Simulation summary

formula, symmetry, method, lowest Γ-point phonon frequency excluding acoustic modes (imaginary reported as negative) [cm^-1]
Ti2Zn, P-62m, optPBE-vdW, 113.1